First-principles data

Formula, System, Theory, Remark, Energy of a shear domain wall (Frenkel-Kontorova model) [eV/nm], Energy of a tensile domain wall (Frenkel-Kontorova model) [eV/nm], Width of a tensile domain wall (Frenkel-Kontorova model) [nm]
untwisted (0°) bilayer GaSe under in-plane interlayer translation from AbbA BccB to AbbA CaaC, "biaxial strain ε = -4%, site order: bottom to top, uppercase = anion", optB86b-vdW, not checked against measurements; sensitive to the choice of valence shells, 0.650, 1.092, 8.03
"AbbA BccB → AbbA CaaC sliding transition in GaSe-type In2SeTe bilayers with Se faces at the interface (Te-In-In-Se below, Se-In-In-Te above)", "stacking notation starts at the bottom, capitals mark anions", rev-vdW-DF2, not checked against measurements; sensitive to the choice of valence shells, 0.695, 1.139, 4.97